| Compound | Symmetry | Functional | Result |
|---|---|---|---|
| Sc2VGaN | P4/mmm | r2SCAN+SOC | magnetic anisotropy constant -0.027 MJ/m³; magnetic anisotropy energy -0.013 meV per magnetic atom |
| CrPd9Bi2 | P4/mmm | r2SCAN+SOC | magnetic anisotropy constant -1.21 MJ/m³; magnetic anisotropy energy -1.5 meV per magnetic atom |
| NiPdCu2 | P4/mmm | r2SCAN+SOC | magnetic anisotropy constant -0.97 MJ/m³; magnetic anisotropy energy -0.29 meV per magnetic atom |
| HfMnRh6 | P4/mmm | r2SCAN+SOC | magnetic anisotropy constant -0.41 MJ/m³; magnetic anisotropy energy -0.29 meV per magnetic atom |
| Zr3Mn | Cmcm | r2SCAN+SOC | magnetic anisotropy constant 0.087 MJ/m³; magnetic anisotropy energy 0.046 meV per magnetic atom |
| Mn2Zn6Al | Fmmm | r2SCAN+SOC | magnetic anisotropy constant 0.0092 MJ/m³; magnetic anisotropy energy 0.0036 meV per magnetic atom |
| MnNi4Rh | C2/m | r2SCAN+SOC | magnetic anisotropy constant 0.087 MJ/m³; magnetic anisotropy energy 0.0076 meV per magnetic atom; magnetic anisotropy field 0.18 T; magnetic hardness parameter 0.27; bound on the energy product 148 kJ/m³ |
| Ba2TcO4 | I4/mmm | r2SCAN+SOC | magnetic anisotropy constant 0.043 MJ/m³; magnetic anisotropy energy 0.029 meV per magnetic atom |
| ScHfFeCu | P4mm | r2SCAN+SOC | magnetic anisotropy constant 0.51 MJ/m³; magnetic anisotropy energy 0.21 meV per magnetic atom |
| FeCo5 | Cmmm | r2SCAN+SOC | magnetic anisotropy constant 0.29 MJ/m³; magnetic anisotropy energy 0.020 meV per magnetic atom |
| MnCu5Zn6 | Immm | r2SCAN+SOC | magnetic anisotropy constant 0.020 MJ/m³; magnetic anisotropy energy 0.019 meV per magnetic atom; magnetic anisotropy field 0.17 T; magnetic hardness parameter 0.54 |
| ScCo5Al4 | P4/mmm | r2SCAN+SOC | magnetic anisotropy constant 0.19 MJ/m³; magnetic anisotropy energy 0.030 meV per magnetic atom |
| Mg2VSbO6 | R3 | r2SCAN+SOC | magnetic anisotropy constant -0.16 MJ/m³; magnetic anisotropy energy -0.11 meV per magnetic atom |
| V3CrIr4 | Cmmm | r2SCAN+SOC | magnetic anisotropy constant 0.65 MJ/m³; magnetic anisotropy energy 0.11 meV per magnetic atom |
| Ni2Pt | I41/amd | r2SCAN+SOC | magnetic anisotropy constant 0.38 MJ/m³; magnetic anisotropy energy 0.044 meV per magnetic atom; magnetic anisotropy field 1.4 T; magnetic hardness parameter 1.04; bound on the energy product 89 kJ/m³ |
| Ni9In2Sb | P4/mmm | r2SCAN+SOC | magnetic anisotropy constant 0.13 MJ/m³; magnetic anisotropy energy 0.015 meV per magnetic atom |